Calculated properties

a shorted capacitor of wurtzite Al0.67Sc0.33N (0001) between Mo(110) electrodes, 8 cation planes thick, ordered alloy with zigzag chains of the rarer cation, bcc Mo strained to fit the film, single domain, with 1/3 F added for each outermost cation at its top interface, at the bottom electrode by PBEsol on r2SCAN+rVV10 geometries (remark: the same calculation in r2SCAN+rVV10 missed its lab check; an interface reacted; includes any change in the interface's bonding) => electron barrier with polarization pointing away from the electrode minus that with it pointing toward the electrode -0.35 eV
zinc-blende ZnSe, H-N pair (H_i–N_Se), charge 0, atom: Zn with 1 N at 1.99 Å and 3 Se at 2.48 to 2.54 Å, 2.0 Å from the defect by r2SCAN ΔSCF (remark: such values missed their lab check, which had only other elements) => Zn 2p core-level shift (CLS) referenced to the ideal bulk crystal -0.28 eV, initial-state contribution to the Zn 2p core-level shift relative to the perfect crystal -0.41 eV, final-state contribution to the Zn 2p core-level shift relative to the perfect crystal 0.13 eV
tungsten (110) after deposition of 14.2 O per nm² onto the bare surface, one impact of a neutral 15 eV Ar atom, θi = 0°, impact parameters 1.43 Å to O (1.2 Å above the top) and 1.75 Å to O (1.2 Å above the top), T = 0 K, depth zero at the host's topmost atom and positive inward by r2SCAN molecular dynamics (remark: one trajectory, not a mean) => slab KE at t = 278.5 fs 3.07 eV
product complex of the gas-phase protolysis NbCp(CO)4 + HCl → NbCl(CO)4 + CpH, singlet state by r2SCAN-D4//ωB97X-D3(BJ) (remark: not checked against measurements) => enthalpy relative to the separated reactants at 298 K 84.5 kJ/mol
Ga on Si's site near the interface of amorphous SiO2 on amorphous InGaZnO4, 0.3 Å into the amorphous SiO2 from interface 2, at a site bonded to 4 O by HSE06 (remark: one site in one model; this method missed its lab check) => 0/-1 trap level above the valence band edge of amorphous InGaZnO4 0.87 eV, separation between the amorphous InGaZnO4 conduction-band edge and the 0/-1 trap level, EC − Et 1.75 eV, 0/-1 trap level above the valence band edge of amorphous SiO2 2.01 eV, separation between the amorphous SiO2 conduction-band edge and the 0/-1 trap level, EC − Et 5.46 eV
reaction Ru(EtCp)2* → Ru(EtCp)* + (EtCp)* on Al-terminated RuAl(100) precovered with 13.6 H per nm², periodic surface cell of 1.61 square nanometres by optB88-vdW//rev-vdW-DF2 (remark: the same calculation in rev-vdW-DF2 missed its lab check on clean surfaces' barriers; DFT didn't follow the whole path) => activation energy from the adsorbed reactant 1.31 eV
the transition state of the gas-phase ligand exchange GaH(C2H5)2 + SiH4 → GaH2(C2H5) + SiH3CH2CH3, singlet path by ωB97X-D3(BJ) => modulus of the imaginary frequency ω‡ 390 cm-1, r(Ga–Si) for the extra bond linking the two reactants 2.61 Å, Mayer bond order of the additional Ga–Si bond between the two reactants 0.33, q_Hirshfeld (first reactant fragment) 0.06 e
aqueous Si(OH)F2-OSiH3 + H3PO4 reaction (Si–O cleavage, SiO2 cluster model), associative pathway, 2 additional explicit waters, etchant concentration 1 mol/L by LC-ωPBE-D3(BJ)/SMD//B3LYP-D4 (remark: this method missed its lab check) => Gibbs free energy barrier at 25 °C (largest rise from the reactants or any preceding minimum) 44.2 kJ/mol, log10 k (Eyring, per bond, k in s⁻¹, 25 °C, 1 M etchant) 5.0
α-cristobalite SiO2(101) surface with 2.4 OSi(CH3)3 and 2.4 OH groups per nm², Ni atom (in C10H10Ni; bonded to 8 C) of reacted NiCp2 (turned into C11H13Ni (with CH3 from the slab, on Si)), θ = 0.61 nm⁻² by r2SCAN on r2SCAN+rVV10 geometries (remark: one of several forms of this termination; other products may be lower) => ground-state partial charge on Ni from Bader analysis 0.58 e, net Bader charge of the core-ionized nickel atom, core-hole charge included 0.65 e, extra electrons in the adsorbate's Bader volumes with the core hole relative to the ground state (overestimate of charge transfer) 0.21
amorphous In-Ga-Zn oxide (In:Ga:Zn = 1:4:1), In atom (with a share of the trapped electrons; neighbours O at 2.07, 2.10, 2.11 and 2.21 Å; nearest metal Ga at 2.61 Å; 4.79 Å from the defect) at interstitial H (charge -1; as a hydroxyl; nearest metals Ga at 2.5 Å, Ga at 2.6 Å, In at 2.8 Å, Ga at 2.8 Å and Ga at 3.6 Å) by HSE06 ΔSCF on r2SCAN geometries (remark: not checked against measurements; a learned potential made the glass; metals trap two of the electrons, and in HSE06 such forms are almost never as stable as charge +1; without the cell's charged background, about 0.2 eV higher per unit of positive charge) => In 3d core-level shift (CLS) from the mean In binding energy in the pristine film -0.20 eV
P segregated at the Σ9 (114)[1-10] symmetric tilt grain boundary in fcc Cu, solute on the Cu site 2.1 Å away from the interface plane, boundary area of 1.08 nm² per solute atom by r²SCAN (remark: this method missed its lab check) => dopant or impurity segregation energy, bulk Cu substitutional site as zero (negative if trapped) -0.20 eV
orthorhombic dinickel silicide (space group Pnma), Ga-for-Si substitution (Ga_Si), element-rich limits at μi = μi(pure element) or where a vacancy formation energy reaches zero, other compounds neglected by RPBE on r2SCAN geometries (remark: not checked against measurements) => defect formation energy of dissolved Ga, Ni-rich chemical potentials, bulk Ga reference -1.08 eV, defect formation energy of dissolved Ga, Si-rich chemical potentials, bulk Ga reference 0.46 eV
Si(111), with one H on each top Si atom, after 5.2 exchanges per nm² of H for F, one impact of a neutral 50 eV Ar atom, incident along the normal, aimed at a point 0.1 Å from the highest Si atom, on a line that passes 0.10 Å from H 1.5 Å above the top and 0.10 Å from Si at the top, slab at 0 K by r2SCAN molecular dynamics (remark: one trajectory, not a mean) => final Ek(remaining atoms) at t = 406 fs 2.04 eV, final ΔE_pot (t = 406 fs) 13.32 eV, energy dissipated by the damping representing the surrounding solid by the end of the 406 fs run 20.27 eV
gaseous Hf(vinyl)(OMe)3, name: trimethoxo(vinyl)hafnium by G0W0@ωB97X-D3(BJ)//ωB97X-D3(BJ) (remark: not checked against measurements) => EB of occupied level 1 (numbered from the HOMO, degenerate levels grouped) 9.5 eV, EB of occupied level 2 (numbered from the HOMO, degenerate levels grouped) 9.5 eV, EB of occupied level 3 (numbered from the HOMO, degenerate levels grouped) 10.2 eV, EB of occupied level 4 (numbered from the HOMO, degenerate levels grouped) 10.7 eV, EB of occupied level 5 (numbered from the HOMO, degenerate levels grouped) 11.2 eV, EB of occupied level 6 (numbered from the HOMO, degenerate levels grouped) 13.2 eV
hexagonal pentatitanium trisilicide (space group P6_3/mcm), Os-for-Ti substitution (Os_Ti), most favorable crystallographically distinct site, rich conditions limited only by the pure elements or spontaneous vacancies, no other intermetallics or compounds included by PBEsol on r2SCAN geometries (remark: not checked against measurements) => defect formation energy of dissolved Os, Ti-rich chemical potentials, bulk Os reference 0.21 eV, defect formation energy of dissolved Os, Si-rich chemical potentials, bulk Os reference -1.13 eV
α-aluminium oxide, La-Hf pair (La_Al–Hf_Al), charge 0, spin 1/2, about C3 symmetry, nucleus: Al with 6 O at 1.84 to 2.01 Å, 3.57 Å from the atom with the most spin, mean of 3 alike by DD-PBE0 on HSE06 geometries => ²⁷Al CQ -3.99 MHz, Voronoi spin population of the atom 0.001 electrons
amorphous Ga2O3, Ga atom (neighbours O at 1.82, 1.86, 1.86 and 1.87 Å; nearest metal Ga at 3.11 Å; 4.95 Å from the defect) at an O vacancy with one H 2.1 Å away (charge 0; as H on metal; the missing O was bonded to 3 Ga; the metals nearest to the vacant site are Ga at 1.1 Å, Ga at 1.8 Å, Ga at 3.0 Å, Ga at 3.5 Å and Ga at 3.7 Å) by LAK on r2SCAN geometries (remark: not checked against measurements; a learned potential made the glass; the isotropic part lacks core polarization; this form is never the stable one in HSE06) => ⁶⁹Ga isotropic HFC constant 11.6 MHz, ⁶⁹Ga principal hyperfine coupling (smallest in magnitude) 10.9 MHz, gallium-69 principal hyperfine parameter A of intermediate magnitude 11.1 MHz, principal ⁶⁹Ga hyperfine coupling constant of largest magnitude 12.7 MHz
bare tetragonal SrTiO3(001), SrO-ended, ordered monolayer of the alcohol C10H5F17O (R-OH → RO* + H*, R = 1H,1H,2H,2H-perfluorodecyl, H* on a surface anion), 2.2 molecules per square nanometre, with 2 in the computational cell by r2SCAN+rVV10 on rev-vdW-DF2 geometries (remark: this kind of calculation missed its lab check; such changes were mostly too negative) => work function shift relative to the uncoated surface, from the vacuum potential step in the absence of band bending 1.60 eV
gaseous Nb(O)Et3⁻, doublet, anion of: triethyloxoniobium by ωB97X-D3(BJ) => zero-point vibrational energy 5.232 eV
β-ZrF4 (100) surface, reaction Zr* + 4 F* + Hacnac(g) → Zr vacancy + ZrF3(acnac)(g) + HF(g) (acnac = 4-iminopent-2-en-2-olate) at a top Zr atom (originally bonded to 6 F), in-plane supercell area: 1.54 nm2 by r2SCAN+rVV10 (remark: this method missed its lab check on which materials etch) => overall reaction energy, normalised to the number of atoms removed 3.29 eV
amorphous oxide with a metal composition of In:Ga:Zn = 10:1:1, Ga atom (bonded to 5 O; 3.66 Å from the defect) at interstitial H (charge +1; as a hydroxyl; nearest metals In at 2.7 Å, In at 2.7 Å, In at 2.7 Å, In at 3.2 Å and In at 3.2 Å) by r²SCAN (remark: such values missed their lab check; a learned potential made the glass; the structure isn't a minimum in HSE06; the sign means little, as η is near 1) => C_Q (e²qQ/h) of ⁷¹Ga -15.5 MHz, quadrupole asymmetry parameter η 0.95
bare θ-TaN(0001), ending in Ta, O atom (in CH3O; bonded to C, and to 3 Ta of the surface) of reacted MeOH (split into CH3O (on Ta) and H (on Ta)), θ = 1.12 nm⁻² by r2SCAN ΔSCF on r2SCAN+rVV10 geometries (remark: its lab check passed, but had no case like this; the surface is metastable, as it has a lower form; other products may be lower) => O 1s core-level binding energy relative to EF (calibrated against one experimental peak) 532.62 eV
wurtzite aluminium nitride, N-Sc pair (N_i–Sc_Al), charge 0, spin 1/2, about Cs symmetry, nucleus: Sc with 6 N at 2.03 to 2.78 Å, part of the defect, 2.08 Å from the atom with the most spin by PBEsol on HSE06 geometries => Voronoi spin population of the atom -0.009 electrons
monoclinic YAl3N4 (space group Cm), Ag-for-Y substitution (Ag_Y), ordered phase of the alloy by DD-RSH-CAM (remark: less sure for a partly filled d or f shell) => trap level Et − Ev (2+/0) 1.43 eV, trap depth Ec − Et (2+/0) 2.83 eV, trap level Et − Ev (0/-) 1.90 eV, trap depth Ec − Et (0/-) 2.36 eV, trap level Et − Ev (-/2-) 2.52 eV, trap depth Ec − Et (-/2-) 1.73 eV
Al2O3 on Si(001), Si atom (bonded to 2 O at 1.70 to 1.72 Å and 2 Si at 2.34 to 2.36 Å; 4.4 Å from the defect's centre; 0.6 Å into the Si from the interface) at interstitial H (charge +1; 1.5 Å into the amorphous Al2O3 from the interface) in a stack by PBEsol ΔSCF on HSE06 geometries (remark: atoms' shifts narrowly missed their lab check; one small model of the interface; the frozen core made Si's shifts 12% too large in test molecules) => Si 2p CLS vs. the same atom with the defect absent 0.20 eV, contribution of initial-state effects to the silicon 2p XPS shift compared with the same atom without the defect 0.28 eV, Si 2p chemical shift due to final-state effects, relative to the same atom in the defect-free system -0.08 eV
the aqueous oxidation of the Si-Ge bond of Si(GeH3)3-GeH3 (a cluster model of SiGe) by peracetic acid with HF, 3 further explicit waters, etchant at 1 mol/L, its parts already together, one-step oxidation by ωB97M-V/C-PCM//B3LYP-D4 (remark: this method missed its lab check; the change with temperature is unreliable; ωB97M-V's barriers for Ge and SiGe are far above those from measured etch rates) => log10 of the Eyring rate constant per bond (s⁻¹) at 80 °C and 1 M preassociated etchant -7.8
Si-Sn bond breaking by HF2⁻(aq) in SiGeSn modeled as a SiH2(OH)-SnH3 cluster, associative pathway, 3 additional explicit waters, etchant concentration 1 mol/L by DLPNO-CCSD(T)/CBS//B3LYP-D4 plus ωB97M-V/SMD solvation (remark: this method missed its lab check) => relative Gibbs free energy of TS5 (2 H transfers, 25 °C, separated reactants = 0) 14.1 kJ/mol, free energy of the product complex with respect to the isolated reactants at 25 °C -88.1 kJ/mol
Zr substituting for Hf at the (011) twin boundary in monoclinic HfO2, charge 0, one solute atom per 1.13 nm² by HSE06 (remark: not checked against measurements) => segregation energy at the most stable site, relative to a substitutional site in bulk HfO2 (negative = favorable segregation) -0.06 eV
Pd3Si-terminated Fe2P-type Pd2Si(0001) / 7.4 F atoms per nm² / Pd3Si2-terminated Fe2P-type Pd2Si(0001) junction, bottom to top, close-packed rows parallel, leads twinned by PBEsol (remark: the same calculation in r2SCAN missed its lab check; an idealized interface; the parted faces rebuild; a lower structure may exist) => work of separation for the easiest cleavage plane 1.69 J/m^2
V_O carrying 2 extra H atoms near the amorphous SiO2/orthorhombic HfO2(100) interface, 0.3 Å from interface 1, on the orthorhombic HfO2 side by r²SCAN (remark: one site in one model; includes a wider rearrangement of the stack; not checked against measurements) => binding energy (positive if bound) relative to 2 separate atoms of interstitial H 6.4 Å into the amorphous SiO2 (Fermi level at mid-gap of orthorhombic HfO2) 2.05 eV
reaction Al(CH3)2Cl* → Al(CH3)Cl* + CH3* on Al/Ni-terminated NiAl(110) precovered with 2.4 dmap per nm², 1.64 nm² cell, dmap: 1-dimethylamino-2-propoxide by r2SCAN+rVV10//rev-vdW-DF2 (remark: the same calculation in rev-vdW-DF2 missed its lab check on clean surfaces' barriers; the layer has a lower arrangement that the search missed; the barrier may be too high, as the path starts above the reactants' lowest state; the layer rearranges into a higher form than its reference, and a lower one may exist; any barrier to entering the layer is left out) => apparent activation barrier, referenced to the gas-phase reactant -0.53 eV
gaseous CFClBr, name: bromochlorofluoromethyl radical by binary-encounter-Bethe (BEB) theory on G0W0 levels//ωB97X-D3(BJ) (remark: this method missed its lab check) => σ_max (total electron-impact ionization) 9.99 Å²